Computed values

Compound	Symmetry	System	Method	Remark	Result
CH3N(CH)CH3 adsorbate on Ir(111)	-	-	rev-vdW-DF2	-	sum of net atomic Bader charges over the adsorbate -0.10 e; Δφ on adsorption at 1.03 nm² per adsorbate -1.16 eV; highest harmonic vibrational frequency of the adsorbate 3035 cm-1
gas-phase oxidative-addition TS for PtCl2(CO)2 + H2O → PtH(OH)Cl2(CO)2	-	singlet path	ωB97X-D3(BJ)	-	magnitude of the imaginary wavenumber 1311 cm-1; overall charge on the first reactant's atoms by Hirshfeld (stockholder) partitioning 0.06 e
ligand exchange [Ti(OH)4(H2O)2] + NO3⁻ + H⁺ → [TiO(NO3)(OH)(H2O)3] + H2O in water	-	ligand, in any protonation state: nitrate	r²SCAN-D4/SMD//B3LYP-D4 with 12 explicit outer waters	not checked against measurements, and ωB97M-V/SMD's mean absolute error on binding constants is 1.8 log units	base-10 logarithm of the equilibrium constant at 25 °C 2.2
m-ZrO2 (010) slab in vacuum (P21/c, 6 cation layers)	-	with 2 × (O added as a peroxide) on each face per 27 Å² cell	HSE06 on r²SCAN+rVV10 geometries	not checked against measurements; the k-mesh can miss a band edge	mean ionization potential (IP) of the top and bottom surfaces 8.59 eV; electron affinity averaged over both surfaces 3.87 eV; computed energy band gap (counting any surface states) 4.72 eV
reaction Al(Me-amd)(CH3)2* → Al(Me-amd)(CH3)* + CH3* on Rh(111)	-	Me-amd: N,N'-dimethylacetamidinate	rev-vdW-DF2	-	aluminum-carbon distance in the activated complex (bond being broken) 2.45 Å; imaginary frequency of the transition state (magnitude, rigid slab) 70 cm-1; net atomic Bader charges summed over the adsorbate in the transition state 0.47 e; ZPE correction to Ea,fwd -0.06 eV
Ru	P63/mmc	under a constant hydrostatic tension of 2 GPa, in shear on (0001) along [1-100], other stresses relaxed, stress and strain counted from the hydrostatic state	DFT-r2SCAN	-	true stress in shear at 17.5% strain 9.81 GPa
ordered Hf0.5Zr0.5O2	No. 4	As_O defect, an ordered alloy, on the 2a site with 2 Zr + 1 Hf + 1 O neighbours at a mean 2.21 Å	DFT-HSE06	a charge may not be stable; not checked against measurements	ZPL energy for hole capture by the -1 charge state 3.32 eV; Franck–Condon relaxation energy on hole trapping by the -1 charge state 0.90 eV; ⟨ħω⟩ (h⁺ capture, initial q = -1) 60 meV; lower bound on the electron–phonon coupling strength (Huang–Rhys S) for hole capture at defect charge -1 15.1; classical barrier for nonradiative hole capture in charge state -1 1.63 eV; emission peak energy for radiative hole capture in charge state -1 2.42 eV
gas-phase ion-pair production with cation rearrangement (e⁻ + SnH3(NiPr2) → SnH3⁻ + NiPr2⁺ + e⁻)	-	-	PBE0-D3(BJ)//ωB97X-D3(BJ)	not checked against measurements	thermochemical onset at 0 K 5.69 eV